Calculated properties

Formula; Space group; Case; Functional; Remark; Result
Ta_2 on bare Si(100)-p(2×2) with tilted (buckled) dimers; -; lowest-energy 2D structure, lying flat; r²SCAN+rVV10; may include a change of the surface itself; "shortest Ta-Ta bond length in the cluster 2.47 Å; nearest-neighbour distance to surface Si 2.59 Å; Σq_Bader over the cluster atoms 1.60 e; net Hirshfeld spin moment of the cluster 0.0 μ_B; metal–support adhesion energy of the whole cluster, with the free cluster held in its adsorbed shape (positive if bound) 9.79 eV"
gas-phase bond fission of RhCl4 yielding RhCl3 + Cl; -; -; B2GP-PLYP-D3(BJ)//ωB97X-D3(BJ); "not checked against measurements; a ground state's spin is unsure"; bond dissociation energy at 0 K 2.04 eV
monoclinic HfO2 (P21/c) missing 1.56% of its O atoms, with the resulting vacancies uncompensated; -; Hf32O63 cell at its equilibrium lattice parameters; r²SCAN+rVV10; -; "Hf effective coordination number 6.6; average bond length l_av of Hf 2.124 Å; O effective coordination number 3.4; average bond length l_av of O 2.125 Å"
the aqueous cleavage of the Si-Si bond of Si(SiH3)2(OH)-SiH3 (a cluster model of silicon) by HF; -; 3 further explicit waters, etchant at 1 mol/L, associative path; r²SCAN-D4/SMD//B3LYP-D4; this method missed its lab check; "ΔG_RC relative to isolated reactants (T = 25 °C) 15.0 kJ/mol; ΔG‡(TS1) relative to separated reactants (Si–F formation + 2 H transfers, 25 °C) 59.2 kJ/mol; ΔG_IM relative to the sum of the isolated reactants (adduct intermediate, T = 25 °C) 61.4 kJ/mol; G_rel of TS2 (Si–Si scission + 2 H transfers, 25 °C, zero at isolated reactants) 93.0 kJ/mol; G(product complex) − G(separated reactants) at 25 °C -72.6 kJ/mol"
wurtzite GaN; P63mc; Ge replacing N, defect charge +1, total spin 1, approximate point group C3v; DD-PBE0 on HSE06 geometries; -; "total gallium spin population 0.44 electrons; total germanium spin population 0.80 electrons; total nitrogen spin population 0.76 electrons"
third transition state in the aqueous cleavage of the Si-Si bond of Si(OH)3-SiH3 (a cluster model of silicon) by HF2⁻ with NH4⁺; -; "3 further explicit waters, etchant at 1 mol/L, its parts already together, associative path; at this point: Si-F forms and H transfer"; ωB97M-V/SMD//B3LYP-D4; -; "IAO charge on the central Si atom 1.98 e; IAO-derived partial atomic charge on the Si being displaced -0.29 e; Wiberg bond index (WBI) for the incipient Si–F bond 0.19"
pair of neutral Fe and Bi atoms in vacuum; -; ΔE = E_pair − ΣE_atom, lowest electronic state identified; scalar-relativistic CCSD(T); "not checked against measurements; lacks spin-orbit coupling, which matters here"; "interaction energy ΔE_int at 1.8 Å 5.598 eV; interaction energy ΔE_int at 2 Å 1.469 eV; interaction energy ΔE_int at 2.2 Å -0.255 eV; interaction energy ΔE_int at 2.4 Å -0.742 eV"
aqueous-phase ligand substitution [Sn(H2O)5]²⁺ + CH2N5⁻ → [Sn(CH3N5)(OH)(H2O)2]⁺ + 2 H2O; -; ligand, in any protonation state: 5-aminotetrazolate; r²SCAN-D4/SMD//B3LYP-D4 with no outer waters; "the same calculation in ωB97M-V/SMD missed its lab check; the method's mean absolute error on like measurements is 8.8 log units"; base-10 logarithm of the binding constant K at 25 °C 12.1
bare (0001)-oriented cobalt surface; -; "Mo atom (in ClMoO2; bonded to 2 O and Cl, and to 2 Co of the surface) of reacted MoO2Cl2 (split into ClMoO2 (on Co) and Cl (on Co)), areal coverage of 1.19 per square nanometer"; RPBE ΔSCF on r²SCAN+rVV10 geometries; "not checked against measurements; other products may be lower; less sure for a transition metal in a compound"; Mo 3d5/2 CLS (reference: Mo bonded to 2 O and 2 Cl in MoO2Cl2 gas, adsorbate-free surface WF added) -5.27 eV
one chromium atom on an unsupported, defect-free monolayer of 1H-MoS2; -; at its adsorption site; r²SCAN+rVV10; this method missed its lab check; atom–sheet distance, measured from the sheet's mid-plane 3.09 Å
HfO2/Si(001) interface; -; "O atom (bonded to 2 Si at 1.72 to 1.74 Å and 1 Hf at 2.24 Å; at the interface) in a stack"; r²SCAN ΔSCF on HSE06 geometries; "atoms' shifts narrowly missed their lab check; one small model of the interface"; O 1s XPS peak shift towards higher binding energy from the average position inside the amorphous HfO2 1.81 eV
gas-phase reaction CoCp(CO)(NMe3) → CoCp(CO) + NMe3; -; -; a collision-limit estimate on ωB97M-V//PBE0-D3(BJ); "not checked against measurements; a ground state's spin is unsure"; "log10 of the upper limit to the high-pressure-limit rate constant (s⁻¹) at 200 °C 11.0; log10 of the upper limit to the high-pressure-limit rate constant (s⁻¹) at 300 °C 12.2; log10 of the upper limit to the high-pressure-limit rate constant (s⁻¹) at 400 °C 13.0"